Calculated properties

r²SCAN predicts that orthorhombic Re₂BeSi₃ in C222, No. 21 has a formation energy of -0.37 eV/atom.
r²SCAN predicts that Ba3MgZn2Si3 in P-62m has a density of 4.28 g/cm³, an energy above competing phases of 53 meV/atom, a cohesive energy of 3.17 eV/atom and a states at Fermi level of 0.18 per eV per atom.
HSE predicts that YThAsTe2 in R3m has a calculated least direct gap of 1.50 eV.
r2SCAN+U predicts that tetragonal FeO in P4₂/mmc, No. 131 has a density of 4.90 g/cm³ and an energy above competing phases of 65 meV/atom. As measured, FeO (Fm-3m) has a density of 6 g/cm³ (300 K).
r2SCAN+U predicts that rhombohedral FeVWO₇ in R3, No. 146 has a formation energy of -2.08 eV/atom.
diffusion Monte Carlo on cohesion (with LDA's fixed nodes, against r2SCAN) gives Ca7Zr3Sb2O18 in P1 a correction by diffusion Monte Carlo to the cohesive energy of 0.05 eV per atom.
GGA-PBE gives alpha-NaAlO₂ in R3̄m, No. 166 a density of 3.49 g/cm³, an energy above competing phases of 63 meV/atom and a cohesive energy of 5.19 eV/atom. Experiment gives it a density of 3.61 g/cm³ (α-NaFeO2 type, high-pressure form, synthesised at 110 kbar and 900 C).
r²SCAN predicts that BeAlBO4 in I212121 has a net magnetic moment of 0.00 μB/atom.